According to DD-PBE0 on HSE06 geometries, the (N_O–N_O) defect complex in monoclinic ZrO2 (#14) (charge +1, spin 1/2, on the O site with 3 Zr at a mean 2.09 Å and the O site with 3 Zr at a mean 2.09 Å, about C1 symmetry, nucleus: Zr with 5 O at 2.10 to 2.19 Å and 2 N at 2.11 to 2.21 Å, 2.11 Å from the atom with the most spin) (remark: the isotropic part lacks core polarization) has an axial ⁹¹Zr hyperfine coupling b (A∥ = a + 2b) of -1.61 MHz.